hexagonal Nb₄InB₂P (#187)
functional: DFT (r2SCAN)
formation enthalpy: -0.71 eV/atom

Co2NiAl (R3m), (11-20) surface, 6.4 Å film
functional: DFT (r2SCAN)
remark: doubtful
surface energy: 2.00 J/m^2

triclinic ZrS₂I₂ (#2)
functional: HSE06+SOC
calculated widest DOS gap near the Fermi level EF: 2.043 eV
calculated gap between the highest occupied and lowest unoccupied levels: 2.043 eV

tetragonal V₃B₂ (#127), Sb(V) (12-fold site), 1 out of 18
functional: hybrid DFT (HSE06)
ΔE_sub: 2.97 eV

YScO3 (R-3), neutral F interstitial, 40-atom cell
functional: rMS-RPBEl
total spin magnetic moment of the cell: 1 μ_B
highest spin magnetic moment among all atomic sites: 0.608 μ_B

tetragonal YbNi₂P₂ (#139), (100) surface plane, 9.6 Å thick
functional: DFT (r2SCAN)
calculated band gap: 0.00 eV

CaMgSc4O8 (R3m), neutral O vacancy (next to 4 Sc), 28-atom cell
functional: hybrid DFT (HSE06)
calculated widest DOS gap near the Fermi level EF: 3.232 eV
calculated gap between the highest occupied and lowest unoccupied levels: 2.338 eV

rhombohedral Bi₆TeO₁₂ (#148), Sb(Bi), 1 out of 12
functional: DFT-PBEsol
calculated widest DOS gap near the Fermi level EF: 1.966 eV
calculated gap between the highest occupied and lowest unoccupied levels: 1.966 eV

monoclinic ScBiO₃ (#14), (001) surface plane, 11.3 Å thick
functional: hybrid DFT (HSE06)
mean NN distance: 2.069 Å
film thickness t from the outermost nuclear positions: 9.915 Å
minimum distance between any two atoms: 1.967 Å

Ta4CuGa (P4/mcc), Nb substituting for Ta, 1 in 16
functional: DFT-PBEsol
electronic DOS in a window of about ±0.4 eV centered on the Fermi energy: 0.737 states/eV per atom

hexagonal Zr₂CoGa₃ (#194), (101̄0) surface plane, 9.0 Å thick
functional: MACE-MPA-0 (machine-learned potential)
surface energy: 1.59 J/m^2

orthorhombic Y₃GeTe₂ (#71), neutral V(Y) (site 2 of 2), 30-atom cell, μi = μi(pure element)
functional: DFT-PBEsol
energy of formation: 2.89 eV

Al2B3P4As (Cm)
functional: DFT-PBEsol
remark: doubtful: it relaxed to a cell whose proportions differ from the given one's by over 8%
calculated band gap: 0.00 eV

In2Al2S3Se, sheet
functional: TPSS
calculated band gap: 2.30 eV

rhombohedral Sc₄C₂Bi (#166), Pb(Bi), 1 out of 4
functional: hybrid DFT (HSE06)
electronic DOS in a window of about ±0.4 eV centered on the Fermi energy: 0.428 states/eV per atom

tetragonal Sc₃Rh₂Al (#123), (110) surface plane, 9.1 Å thick
functional: HISS
remark: doubtful: it includes the strain energy of another functional's geometry
surface energy: 1.68 J/m^2

tetragonal Sc₂RhPd (#123)
functional: DFT (r2SCAN)
a-axis lattice constant: 3.190 Å
unit-cell edge length c: 6.765 Å
density ρ: 7.220 g/cc
mean NN distance: 2.803 Å
minimum distance between any two atoms: 2.786 Å

monoclinic HfPtSe₃Te (#12), two-dimensional (2D) nanosheet, number of layers: 1
functional: MS-B86bl
remark: doubtful
E_vac − EF: 4.60 eV

Rb2MgHF3 (Immm), (100) surface, 6.1 Å film
functional: r2SCAN+rVV10
electron affinity (EA): 0.51 eV

monoclinic KRuO₃ (#14), (010) surface plane, 8.2 Å thick
functional: BEEF-vdW
remark: doubtful: the cells may be in different spin or electronic states, so their differences needn't come from the stated change
highest spin magnetic moment among all atomic sites: 0.527 μ_B

tetragonal Rh₄Ni₅ (#139)
functional: hybrid DFT (HSE06)
remark: doubtful: it includes the strain energy of another functional's geometry
formation enthalpy: -0.09 eV/atom

tetragonal HfCoSi (#129), (100) surface plane, 7.4 Å thick
functional: HISS
E_vac − EF: 4.04 eV

triclinic CaCu₁₁Si (#2), neutral V(Cu) (next to 1 Ca, 12 Cu and 1 Si), periodic cell with 26 atoms
functional: DFT-PBEsol
electronic DOS in a window of about ±0.4 eV centered on the Fermi energy: 0.332 states/eV per atom

tetragonal TaCoAl₅ (#123), Pd(Co), 1 out of 4
functional: PET-OMat-S (machine-learned potential)
ΔE_sub: 0.05 eV